Calculated properties

PBEsol run on Ga4 S5 Se2 Te1 Tl4 (space group Pm, No. 6) finished: theoretical density = 6.538 g/cm³, average nearest-neighbour interatomic distance = 2.559 Å, cell parameter a = 7.877 Å, lattice parameter b = 6.303 Å, lattice parameter c = 7.890 Å, conventional-cell β = 90.90 degrees